Simulation summary

Ir4Si5(001) (P2_1/m) on a Pb(111) (Fm-3m) substrate / r2SCAN+rVV10 / work of separation W_sep: 1.95 J/m² / shortest nearest-neighbour distance across the interface: 3.00 angstrom / ΔΦ (Ir4Si5 relative to Pb): 1.03 eV
PtTe(0001) (R-3m) on a Ta2C(0001) (P-3m1) substrate / r2SCAN+rVV10 / work of separation W_sep: 2.36 J/m² / shortest nearest-neighbour distance across the interface: 2.68 angstrom / ΔΦ (PtTe relative to Ta2C): -0.19 eV
TaMoN(001) (P4/nmm) on an InSb(100) (F-43m) substrate / r2SCAN+rVV10 (remark: this method failed a lab check: work of separation) / work of separation W_sep: 0.93 J/m²
SiB3(100) (Imma) on an YNiSb(100) (F-43m) substrate / r2SCAN+rVV10 / work of separation W_sep: 2.73 J/m² / shortest nearest-neighbour distance across the interface: 2.25 angstrom / interfacial dipole energy: 1.52 eV